Relaxed structures from a DFT study of these cases:
- a C vacancy with 2 N in place of 2 Si beside it near the interface of SiO2 on the polar faces of 4H-SiC
- a C vacancy near the interface of SiO2 on the polar faces of 4H-SiC

They can include metastable forms and reference structures, such as a clean host or a free molecule. Learned potentials proposed many of the starting structures, and made any amorphous part.

A periodic cell (C90H8N2O63Si118, charge -2), relaxed in r2SCAN:
281
Lattice="11.0972 0 0 -0.4268 11.089 0 -0.8096 0.6209 25.9901" pbc="T T T"
C 4.047 4.638 0.515
C 3.155 7.634 0.636
C 4.925 1.634 0.652
C 0.958 5.307 0.742
C 6.141 6.869 0.714
C 8.259 9.037 0.712
C 10.835 0.12 0.773
C 7.945 1.048 0.751
C 1.871 2.387 0.768
C 9.997 3.058 0.794
C 7.018 3.896 0.79
C 9.168 6.074 0.827
C 0.167 8.297 0.817
C 5.291 9.821 0.793
C 2.303 10.568 0.767
Si 2.741 5.86 1.188
Si 3.613 2.9 1.251
Si 5.723 5.134 1.317
Si 7.017 10.328 1.296
Si 1.444 0.668 1.398
Si 6.582 2.182 1.371
Si 0.589 3.582 1.401
Si 8.721 4.325 1.409
Si 7.838 7.329 1.373
Si 4.862 8.093 1.356
Si 1.881 8.827 1.362
Si 9.967 9.508 1.399
Si 4.021 11.047 1.381
Si 9.616 1.372 1.515
Si -0.24 6.591 1.455
C 2.738 5.855 3.133
C 6.579 2.158 3.249
C 3.604 2.906 3.169
C 5.713 5.12 3.209
C 4.863 8.081 3.235
C 1.89 8.814 3.244
C 7.017 10.319 3.208
C 1.451 0.673 3.271
C 9.584 1.393 3.346
C 0.597 3.612 3.27
C 8.718 4.363 3.275
C -0.237 6.578 3.303
C 7.858 7.329 3.251
C 9.981 9.53 3.275
C 4.019 11.042 3.252
Si 2.319 4.138 3.834
Si 6.153 0.438 3.891
Si 3.169 1.185 3.878
Si 0.193 1.899 3.948
Si 8.281 2.64 3.92
Si 5.294 3.394 3.865
Si 10.427 4.849 3.916
Si 7.422 5.601 3.881
Si 4.436 6.349 3.854
Si 1.482 7.081 3.875
Si 9.566 7.812 3.912
Si 6.574 8.582 3.869
Si 3.59 9.315 3.895
Si 0.603 10.033 3.906
Si 8.705 10.759 3.931
C 2.316 4.145 5.719
C 6.151 0.427 5.773
C 3.165 1.182 5.766
C 0.182 1.9 5.818
C 8.277 2.639 5.792
C 5.295 3.392 5.751
C 10.42 4.857 5.787
C 7.427 5.604 5.766
C 4.443 6.354 5.755
C 1.477 7.089 5.763
C 9.568 7.816 5.786
C 6.573 8.581 5.767
C 3.592 9.317 5.781
C 0.605 10.037 5.794
C 8.7 10.763 5.809
Si 1.475 0.674 6.437
Si 9.555 1.404 6.429
Si 6.55 2.143 6.424
Si 3.589 2.909 6.394
Si 0.626 3.638 6.4
Si 8.706 4.364 6.413
Si 5.718 5.109 6.399
Si 2.745 5.85 6.4
Si -0.231 6.585 6.396
Si 7.848 7.337 6.394
Si 4.867 8.083 6.416
Si 1.896 8.813 6.428
Si 9.993 9.54 6.429
Si 4.023 11.055 6.439
Si 6.984 10.298 6.45
C 3.565 2.928 8.241
C 1.485 0.663 8.324
C 9.554 1.397 8.299
C 6.542 2.131 8.279
C 0.628 3.634 8.265
C 8.71 4.359 8.291
C 5.731 5.098 8.282
C 2.748 5.853 8.285
C -0.223 6.587 8.264
C 7.85 7.346 8.261
C 4.875 8.082 8.311
C 1.901 8.813 8.32
C 9.992 9.541 8.305
C 4.02 11.054 8.308
C 6.976 10.309 8.357
Si 1.908 2.41 8.933
Si 10.034 3.112 8.881
Si 6.978 3.806 8.92
Si 4.018 4.607 8.927
Si 1.05 5.345 8.927
Si 9.149 6.12 8.854
Si 6.155 6.826 8.918
Si 3.178 7.564 8.949
Si 0.188 8.308 8.925
Si 8.265 9.071 8.934
Si -0.663 11.272 8.934
Si 7.826 0.975 8.992
Si 4.808 1.722 9.027
Si 5.242 9.828 9.003
Si 2.376 10.535 8.992
C 10.086 3.095 10.735
C 9.16 6.128 10.699
C 1.936 2.389 10.817
C 7.026 3.666 10.805
C 4.055 4.581 10.811
C 1.062 5.329 10.832
C 6.178 6.779 10.801
C 3.19 7.528 10.847
C 0.182 8.293 10.81
C 8.231 9.101 10.821
C -0.618 11.261 10.814
C 7.826 1.084 10.937
C 5.138 9.828 10.949
C 2.505 10.48 10.923
Si 8.758 4.337 11.129
Si 1.574 0.663 11.417
Si 3.736 2.768 11.404
Si 5.785 4.989 11.396
Si -0.246 6.549 11.416
Si 7.867 7.31 11.408
Si 1.912 8.768 11.446
Si 9.997 9.553 11.409
Si 9.623 1.434 11.479
N 6.915 2.241 11.527
Si 0.659 3.599 11.47
Si 2.785 5.785 11.47
Si 4.894 8.021 11.491
Si 6.921 10.372 11.476
N 3.939 10.626 11.599
C 8.779 4.352 12.849
C 6.692 2.192 13.09
C 4.019 10.901 13.149
C 1.487 0.655 13.264
C 5.835 5.07 13.262
C -0.266 6.523 13.32
C 7.91 7.269 13.303
C 1.879 8.762 13.313
C 10.017 9.551 13.275
C 7.031 10.273 13.348
C 0.588 3.61 13.417
C 2.799 5.833 13.375
C 4.934 8.018 13.429
C 9.621 1.449 13.452
C 3.588 2.905 13.473
Si 6.157 0.457 13.749
Si 3.209 1.11 13.841
Si 5.371 3.364 13.825
Si 7.652 5.43 13.809
Si 8.384 2.875 13.864
Si 10.228 4.781 13.876
Si 4.566 6.26 13.918
Si 1.442 7.042 13.917
Si 9.61 7.804 13.851
Si 0.626 10.024 13.878
Si 8.737 10.784 13.928
Si 0.268 1.864 13.997
Si 2.283 4.149 14.034
Si 6.669 8.521 13.975
Si 3.568 9.182 14.005
C 8.739 4.41 15.166
O 5.986 0.61 15.387
H 1.279 7.121 15.366
O 3.061 0.867 15.494
O 5.611 3.532 15.49
O 9.561 7.946 15.487
O 0.668 10.176 15.533
O 4.806 6.085 15.55
O 7.013 8.566 15.618
O 3.352 8.916 15.648
O 8.746 10.536 15.569
O 0.532 1.649 15.664
O 1.937 4.478 15.661
Si 8.519 9.021 16.118
Si 1.623 0.497 16.166
H 8.708 4.447 16.252
Si 5.223 4.787 16.433
Si 6.183 0.79 16.975
H 10.439 1.698 17.063
Si 2.44 5.073 17.07
O 2.522 6.686 17.109
Si 3.096 8.2 17.087
O 7.448 1.765 17.244
O 3.909 4.425 17.324
O 6.297 5.182 17.583
O 4.885 1.488 17.68
O 8.835 8.987 17.686
O 6.018 10.413 17.656
O 4.543 8.165 17.797
O 1.323 11.47 17.782
O 10.018 1.505 17.916
O 2.07 9.026 18.045
Si 8.599 2.12 18.322
O 1.56 4.574 18.343
O 8.719 3.742 18.496
Si 5.619 9.098 18.525
O 8.972 6.468 18.651
Si 8.438 7.988 18.882
O 6.827 8.099 18.934
Si 1.52 10.287 18.895
Si 4.567 2.211 19.097
Si 5.886 5.021 19.172
O 3.003 2.572 19.297
O 5.488 3.478 19.414
Si 8.7 5.064 19.433
H 4.834 5.938 19.603
O 0.105 10.036 19.64
O 8.153 1.418 19.723
Si 1.903 3.687 19.658
O 4.999 9.612 19.918
O 7.221 5.248 20.069
O 2.575 10.6 20.113
O 4.996 1.159 20.239
O 0.531 2.992 20.182
O 9.09 8.559 20.237
O 9.785 4.856 20.611
Si 4.12 10.754 20.614
Si -0.983 9.683 20.782
O 2.438 4.624 20.905
Si 8.659 1.146 21.229
Si -0.529 3.592 21.263
O 9.244 10.963 21.268
O 9.513 2.455 21.686
O 1.048 6.682 21.764
O -0.223 9.018 22.054
O 7.346 0.926 22.178
Si 1.638 5.226 22.187
O 4.538 10.658 22.179
O 0.381 4.207 22.481
Si 0.193 7.635 22.759
Si 5.619 11.521 23.045
O 9.96 6.803 23.211
O 2.506 5.479 23.53
O 5.195 1.559 23.804
O 1.142 7.923 24.043
O 8.821 4.47 24.11
O 4.129 3.705 24.24
O 9.739 2.04 24.321
O 5.054 6.007 24.316
O 3.924 8.203 24.28
O 6.659 8.256 24.295
O 2.366 10.129 24.34
O 8.699 10.383 24.344
O 6.158 10.662 24.289
O -0.014 11.26 24.341
O 2.614 1.595 24.374
Si 9.578 5.888 24.487
Si 3.667 5.173 24.63
Si 4.076 2.204 24.759
Si 5.302 7.524 24.842
Si 2.428 8.575 24.783
Si 7.302 9.682 24.852
Si 1.485 11.335 24.921
Si 9.617 11.639 24.904
Si 8.779 3.131 25.062
O 7.422 2.153 25.335
O -0.105 5.68 25.296
O 8.534 6.774 25.363
H 0.978 3.018 25.664
H 6.238 4.503 25.686
H -0.665 8.872 25.712
H 4.453 10.452 25.691

A periodic cell (C90H8N2O63Si118, charge -1, net moment 1 μB), relaxed in r2SCAN:
281
Lattice="11.0972 0 0 -0.4268 11.089 0 -0.8096 0.6209 25.9901" pbc="T T T"
C 4.041 4.638 0.502
C 4.913 1.634 0.647
C 3.15 7.629 0.631
C 7.937 1.044 0.743
C 0.951 5.302 0.732
C 6.136 6.866 0.708
C 8.252 9.031 0.71
C 10.827 0.113 0.771
C 1.862 2.384 0.758
C 9.988 3.053 0.79
C 7.01 3.891 0.784
C 9.161 6.068 0.818
C 0.159 8.292 0.806
C 5.282 9.818 0.787
C 2.296 10.563 0.759
Si 3.604 2.9 1.233
Si 2.733 5.856 1.173
Si 5.716 5.132 1.302
Si 4.855 8.088 1.343
Si 1.873 8.821 1.347
Si 7.009 10.324 1.282
Si 1.436 0.664 1.383
Si 6.572 2.177 1.358
Si 0.581 3.58 1.388
Si 8.713 4.318 1.4
Si -0.248 6.586 1.439
Si 7.831 7.324 1.361
Si 9.959 9.502 1.387
Si 4.012 11.045 1.367
Si 9.607 1.367 1.505
C 2.728 5.847 3.122
C 6.567 2.154 3.242
C 3.594 2.902 3.159
C 5.704 5.114 3.199
C 7.85 7.322 3.241
C 4.853 8.076 3.225
C 1.88 8.809 3.232
C 7.006 10.317 3.2
C 4.009 11.04 3.243
C 1.44 0.671 3.26
C 9.57 1.391 3.339
C 0.588 3.61 3.262
C 8.706 4.356 3.271
C -0.249 6.573 3.289
C 9.971 9.524 3.264
Si 2.311 4.131 3.817
Si 4.425 6.342 3.833
Si 6.142 0.435 3.876
Si 3.157 1.182 3.858
Si 0.179 1.897 3.929
Si 8.265 2.634 3.912
Si 5.283 3.391 3.85
Si 10.415 4.846 3.9
Si 7.412 5.597 3.867
Si 1.471 7.074 3.852
Si 9.556 7.807 3.897
Si 6.566 8.577 3.851
Si 3.581 9.313 3.876
Si 0.592 10.028 3.885
Si 8.697 10.754 3.914
C 5.282 3.387 5.746
C 2.306 4.135 5.715
C 4.433 6.343 5.736
C 1.466 7.075 5.739
C 6.564 8.577 5.75
C 6.137 0.426 5.766
C 3.15 1.181 5.75
C 0.164 1.897 5.802
C 8.254 2.633 5.797
C 10.406 4.851 5.775
C 7.417 5.601 5.755
C 9.559 7.811 5.774
C 3.581 9.316 5.768
C 0.592 10.029 5.772
C 8.691 10.759 5.793
Si 1.452 0.667 6.405
Si 9.54 1.397 6.417
Si 6.532 2.141 6.419
Si 3.574 2.904 6.374
Si 0.608 3.633 6.38
Si 8.692 4.363 6.401
Si 5.713 5.109 6.383
Si 2.734 5.847 6.378
Si -0.243 6.58 6.379
Si 7.84 7.336 6.378
Si 4.857 8.072 6.382
Si 1.88 8.798 6.391
Si 9.982 9.535 6.412
Si 6.981 10.294 6.426
Si 4.003 11.05 6.413
C 3.552 2.921 8.235
C 0.609 3.634 8.249
C 7.84 7.347 8.247
C 1.451 0.663 8.284
C 9.529 1.394 8.291
C 6.498 2.13 8.312
C 8.695 4.357 8.281
C 5.724 5.104 8.272
C 2.733 5.851 8.267
C -0.237 6.583 8.25
C 4.861 8.07 8.265
C 1.879 8.789 8.269
C 9.981 9.539 8.29
C 6.973 10.309 8.324
C 3.995 11.063 8.305
Si 9.137 6.123 8.844
Si 1.874 2.402 8.897
Si 10.019 3.11 8.867
Si 6.968 3.813 8.912
Si 4.01 4.622 8.896
Si 1.034 5.345 8.912
Si 6.146 6.838 8.9
Si 3.165 7.564 8.92
Si 0.174 8.304 8.912
Si 8.257 9.072 8.922
Si 5.247 9.805 8.931
Si 2.32 10.509 8.908
Si -0.685 11.268 8.922
Si 7.801 0.967 8.982
Si 4.757 1.725 9.071
C 10.082 3.097 10.718
C 9.153 6.141 10.688
C 1.928 2.382 10.788
C 7.035 3.679 10.801
C 4.06 4.594 10.786
C 1.057 5.329 10.816
C 6.169 6.81 10.786
C 3.182 7.527 10.821
C 0.183 8.303 10.797
C 8.216 9.123 10.808
C 5.09 9.837 10.84
C 2.504 10.455 10.8
C -0.625 11.267 10.803
C 7.792 1.108 10.931
Si 8.768 4.351 11.127
N 3.947 10.791 11.159
Si 3.701 2.803 11.29
Si 1.575 0.645 11.413
Si 5.793 5.037 11.389
Si 2.78 5.807 11.447
Si -0.248 6.56 11.409
Si 7.864 7.332 11.403
Si 1.921 8.775 11.441
Si 9.993 9.559 11.408
Si 9.611 1.439 11.475
N 6.898 2.257 11.528
Si 0.641 3.599 11.454
Si 4.869 8.05 11.488
Si 6.872 10.385 11.469
C 8.8 4.355 12.843
C 6.721 2.195 13.101
C 5.852 5.079 13.246
C 1.528 0.659 13.264
C 3.67 2.845 13.317
C 2.817 5.826 13.344
C -0.253 6.53 13.309
C 7.92 7.278 13.295
C 1.908 8.773 13.312
C 10.036 9.559 13.272
C 7.026 10.277 13.332
C 9.625 1.448 13.423
C 0.611 3.602 13.4
C 4.934 8.032 13.425
C 4.061 10.932 13.714
Si 5.407 3.371 13.807
Si 7.673 5.437 13.8
Si 9.623 7.814 13.85
Si 6.183 0.45 13.89
Si 8.399 2.874 13.858
Si 10.247 4.788 13.87
Si 4.584 6.273 13.914
Si 1.461 7.049 13.905
Si 0.659 10.035 13.884
Si 8.74 10.781 13.917
Si 3.237 1.109 13.967
Si 0.264 1.849 13.985
Si 2.323 4.135 13.973
Si 6.671 8.531 13.971
Si 3.591 9.221 14.081
C 8.754 4.402 15.16
H 1.303 7.069 15.356
O 6.368 0.768 15.488
O 5.573 3.528 15.463
O 4.824 6.076 15.542
O 9.568 7.948 15.483
O 0.739 10.223 15.532
O 2.913 1.199 15.607
O 2.095 4.395 15.609
O 7.021 8.574 15.61
O 8.764 10.533 15.554
O 0.386 1.629 15.657
O 3.302 8.805 15.676
Si 8.526 9.025 16.121
Si 1.55 0.573 16.217
H 8.722 4.434 16.246
Si 5.249 4.784 16.436
Si 6.287 0.846 17.079
H 10.389 1.685 17.077
Si 2.481 5.024 17.058
O 2.514 6.636 17.139
Si 3.075 8.163 17.137
O 7.468 1.882 17.434
O 3.958 4.428 17.357
O 6.35 5.151 17.566
O 4.919 1.5 17.695
O 8.845 9 17.686
O 6.059 10.434 17.709
O 4.533 8.182 17.827
O 1.269 11.467 17.819
O 10.051 1.507 17.969
O 2.043 9.005 18.077
O 1.556 4.485 18.277
Si 8.679 2.182 18.437
O 8.857 3.8 18.561
Si 5.625 9.107 18.55
O 9.027 6.524 18.722
Si 8.446 8.032 18.91
O 6.833 8.096 18.928
Si 1.511 10.282 18.922
Si 4.588 2.221 19.115
Si 5.927 5.024 19.165
O 3.018 2.564 19.32
O 5.5 3.495 19.441
Si 8.759 5.117 19.495
Si 1.903 3.676 19.646
H 4.885 5.965 19.563
O 0.108 10.042 19.689
O 8.226 1.481 19.827
O 5.011 9.608 19.949
O 7.253 5.258 20.072
O 2.59 10.61 20.115
O 0.528 3.015 20.204
O 5.024 1.164 20.25
O 9.042 8.654 20.268
Si 4.133 10.763 20.626
O 9.813 4.911 20.702
Si -0.984 9.722 20.833
O 2.439 4.667 20.852
Si 8.707 1.192 21.328
Si -0.498 3.629 21.315
O 9.298 11.016 21.368
O 9.551 2.507 21.779
O 1.054 6.709 21.751
O -0.235 9.024 22.091
O 7.376 0.955 22.247
Si 1.674 5.262 22.159
O 4.552 10.675 22.195
O 0.447 4.229 22.511
Si 0.19 7.633 22.762
Si 5.628 11.533 23.066
O 9.959 6.792 23.206
O 2.558 5.533 23.488
O 5.2 1.567 23.825
O 8.817 4.461 24.105
O 1.133 7.906 24.058
O 4.098 3.702 24.229
O 9.742 2.033 24.335
O 5.082 5.993 24.323
O 3.922 8.183 24.277
O 6.662 8.252 24.29
O 2.365 10.116 24.335
O 8.693 10.376 24.345
O 6.145 10.659 24.312
O -0.02 11.245 24.34
O 2.607 1.584 24.369
Si 9.575 5.878 24.477
Si 3.676 5.182 24.61
Si 4.062 2.204 24.753
Si 5.307 7.518 24.833
Si 2.426 8.562 24.774
Si 7.297 9.677 24.848
Si 1.481 11.322 24.909
Si 9.614 11.628 24.901
Si 8.774 3.126 25.056
O 7.417 2.148 25.332
O -0.109 5.664 25.291
O 8.53 6.763 25.357
H 0.968 3.016 25.654
H 6.233 4.498 25.68
H -0.673 8.868 25.701
H 4.443 10.448 25.684

A periodic cell (C90H8N2O63Si118, charge -1, net moment 1 μB), relaxed in r2SCAN:
281
Lattice="11.0972 0 0 -0.4268 11.089 0 -0.8096 0.6209 25.9901" pbc="T T T"
C 4.043 4.642 0.518
C 3.151 7.637 0.64
C 4.92 1.638 0.657
C 0.954 5.311 0.744
C 6.137 6.872 0.717
C 8.255 9.04 0.716
C 10.831 0.124 0.776
C 7.941 1.052 0.755
C 1.867 2.391 0.772
C 9.993 3.061 0.798
C 7.013 3.9 0.795
C 9.165 6.079 0.83
C 0.164 8.301 0.82
C 5.287 9.824 0.798
C 2.299 10.572 0.772
Si 3.609 2.904 1.248
Si 2.737 5.864 1.188
Si 5.719 5.139 1.315
Si 7.014 10.332 1.295
Si 1.44 0.672 1.398
Si 6.578 2.185 1.37
Si 0.585 3.587 1.401
Si 8.717 4.328 1.409
Si 7.833 7.333 1.372
Si 4.858 8.095 1.356
Si 1.877 8.83 1.362
Si 9.963 9.512 1.397
Si 4.017 11.051 1.381
Si 9.613 1.375 1.516
Si -0.244 6.596 1.455
C 2.734 5.858 3.139
C 3.601 2.908 3.173
C 5.709 5.123 3.212
C 4.86 8.084 3.239
C 1.887 8.818 3.248
C 7.013 10.324 3.213
C 1.447 0.678 3.275
C 6.575 2.161 3.254
C 0.595 3.617 3.275
C 8.715 4.367 3.279
C -0.24 6.582 3.305
C 7.855 7.332 3.254
C 9.978 9.534 3.278
C 4.016 11.046 3.257
C 9.581 1.397 3.35
Si 2.318 4.14 3.832
Si 6.149 0.441 3.889
Si 3.165 1.188 3.876
Si 0.19 1.903 3.947
Si 8.278 2.643 3.919
Si 5.291 3.398 3.864
Si 10.423 4.854 3.914
Si 7.419 5.605 3.88
Si 4.433 6.353 3.853
Si 1.479 7.086 3.873
Si 9.562 7.816 3.911
Si 6.571 8.586 3.868
Si 3.587 9.319 3.894
Si 0.6 10.037 3.904
Si 8.702 10.762 3.929
C 2.316 4.146 5.726
C 6.146 0.432 5.778
C 3.162 1.185 5.771
C 0.18 1.902 5.823
C 8.273 2.643 5.796
C 5.292 3.395 5.756
C 10.418 4.86 5.789
C 7.425 5.608 5.769
C 4.442 6.356 5.76
C 1.475 7.091 5.766
C 9.565 7.819 5.788
C 6.57 8.584 5.77
C 3.589 9.321 5.786
C 0.601 10.039 5.796
C 8.696 10.766 5.812
Si 1.471 0.673 6.436
Si 9.552 1.407 6.428
Si 6.551 2.15 6.419
Si 3.585 2.912 6.392
Si 0.621 3.641 6.397
Si 8.703 4.369 6.411
Si 5.72 5.114 6.398
Si 2.743 5.855 6.399
Si -0.234 6.589 6.394
Si 7.846 7.341 6.392
Si 4.865 8.087 6.414
Si 1.892 8.815 6.426
Si 9.989 9.543 6.427
Si 6.982 10.301 6.449
Si 4.016 11.054 6.434
C 3.564 2.929 8.246
C 1.477 0.666 8.328
C 9.546 1.402 8.302
C 6.534 2.139 8.285
C 0.623 3.64 8.266
C 8.707 4.364 8.292
C 5.729 5.107 8.287
C 2.743 5.858 8.287
C -0.228 6.592 8.265
C 7.846 7.352 8.262
C 4.871 8.09 8.313
C 1.896 8.817 8.321
C 9.986 9.546 8.306
C 4.013 11.065 8.316
C 6.971 10.315 8.361
Si 1.897 2.414 8.928
Si 10.031 3.118 8.879
Si 6.977 3.813 8.915
Si 4.015 4.617 8.923
Si 1.044 5.352 8.926
Si 9.145 6.127 8.854
Si 6.151 6.836 8.916
Si 3.172 7.569 8.947
Si 0.181 8.313 8.926
Si 8.261 9.075 8.932
Si -0.673 11.275 8.933
Si 7.817 0.98 8.988
Si 4.803 1.729 9.045
Si 5.237 9.837 9
Si 2.369 10.537 8.987
C 10.081 3.104 10.734
C 9.152 6.138 10.7
C 1.924 2.395 10.817
C 7.029 3.671 10.806
C 4.051 4.589 10.811
C 1.056 5.336 10.832
C 6.173 6.79 10.801
C 3.183 7.533 10.846
C 0.173 8.301 10.811
C 8.22 9.112 10.82
C -0.63 11.267 10.814
C 7.811 1.106 10.941
C 2.501 10.479 10.924
C 5.12 9.84 10.953
Si 8.759 4.348 11.133
Si 1.554 0.666 11.418
Si 3.713 2.787 11.377
Si 5.782 5.01 11.397
Si -0.253 6.557 11.418
Si 7.862 7.32 11.411
Si 9.988 9.559 11.412
Si 9.619 1.446 11.486
N 6.918 2.256 11.53
Si 0.645 3.608 11.469
Si 2.777 5.798 11.469
Si 4.884 8.025 11.497
Si 1.903 8.768 11.451
Si 6.912 10.381 11.476
N 3.927 10.628 11.602
C 8.779 4.357 12.852
C 6.699 2.2 13.088
C 4.011 10.896 13.147
C 1.485 0.656 13.26
C 5.835 5.072 13.258
C -0.271 6.528 13.32
C 7.905 7.275 13.304
C 1.874 8.761 13.315
C 10.011 9.557 13.276
C 7.024 10.281 13.345
C 3.603 2.891 13.44
C 0.589 3.613 13.414
C 2.798 5.832 13.372
C 4.929 8.02 13.43
C 9.621 1.455 13.455
Si 6.155 0.459 13.755
Si 3.202 1.105 13.846
Si 5.375 3.372 13.832
Si 7.653 5.435 13.812
Si 8.387 2.882 13.873
Si 10.227 4.788 13.88
Si 4.565 6.261 13.921
Si 1.436 7.041 13.92
Si 9.605 7.81 13.856
Si 0.622 10.024 13.882
Si 8.734 10.79 13.934
Si 0.269 1.867 14.001
Si 2.285 4.149 14.029
Si 6.663 8.526 13.979
Si 3.561 9.179 14.014
C 8.739 4.413 15.17
O 5.969 0.632 15.382
H 1.274 7.111 15.369
O 3.058 0.875 15.492
O 5.601 3.534 15.487
O 4.813 6.084 15.547
O 9.557 7.952 15.488
O 0.665 10.182 15.531
O 7.01 8.573 15.615
O 3.342 8.913 15.648
O 8.739 10.54 15.569
O 0.535 1.654 15.661
O 1.968 4.455 15.652
Si 8.515 9.026 16.127
Si 1.62 0.501 16.175
H 8.706 4.449 16.256
Si 5.226 4.791 16.441
Si 6.175 0.795 16.979
H 10.432 1.713 17.073
Si 2.443 5.067 17.071
O 2.517 6.681 17.096
Si 3.09 8.197 17.093
O 7.444 1.766 17.239
O 3.913 4.428 17.327
O 6.302 5.183 17.584
O 6.006 10.411 17.64
O 4.878 1.494 17.679
O 8.832 8.991 17.69
O 4.541 8.16 17.79
O 1.323 11.469 17.785
O 10.008 1.502 17.918
O 2.065 9.025 18.046
Si 8.59 2.123 18.327
O 1.553 4.564 18.331
O 8.714 3.745 18.492
Si 5.613 9.098 18.522
O 8.968 6.471 18.648
Si 8.433 7.989 18.888
O 6.822 8.103 18.929
Si 1.514 10.285 18.902
Si 4.563 2.214 19.102
Si 5.888 5.022 19.177
O 2.999 2.576 19.295
O 5.489 3.479 19.411
Si 8.7 5.067 19.433
H 4.833 5.939 19.6
O 0.096 10.035 19.638
O 8.142 1.42 19.724
Si 1.895 3.687 19.658
O 4.988 9.615 19.908
O 7.222 5.251 20.071
O 2.567 10.601 20.117
O 4.992 1.16 20.24
O 0.526 2.991 20.18
O 9.083 8.562 20.242
O 9.787 4.859 20.607
Si 4.114 10.755 20.616
Si -0.99 9.687 20.786
O 2.429 4.632 20.897
Si 8.652 1.15 21.231
Si -0.533 3.594 21.264
O 9.239 10.969 21.269
O 9.505 2.46 21.686
O 1.044 6.688 21.766
O -0.226 9.025 22.058
O 7.342 0.928 22.183
Si 1.633 5.23 22.184
O 4.537 10.654 22.18
O 0.378 4.209 22.48
Si 0.189 7.641 22.76
Si 5.615 11.52 23.047
O 9.957 6.808 23.215
O 2.504 5.479 23.528
O 5.189 1.556 23.808
O 1.138 7.927 24.048
O 8.816 4.475 24.116
O 4.132 3.708 24.247
O 9.735 2.044 24.324
O 5.053 6.009 24.321
O 3.921 8.205 24.284
O 6.659 8.257 24.3
O 2.366 10.134 24.347
O 8.696 10.385 24.349
O 6.153 10.663 24.295
O -0.018 11.262 24.346
O 2.607 1.602 24.382
Si 9.576 5.892 24.489
Si 3.664 5.176 24.626
Si 4.072 2.206 24.759
Si 5.3 7.527 24.842
Si 2.425 8.579 24.783
Si 7.299 9.684 24.852
Si 1.481 11.339 24.922
Si 9.613 11.642 24.903
Si 8.774 3.135 25.063
O 7.418 2.156 25.341
O -0.108 5.68 25.301
O 8.535 6.78 25.369
H 0.973 3.022 25.668
H 6.233 4.507 25.69
H -0.668 8.876 25.715
H 4.448 10.456 25.696
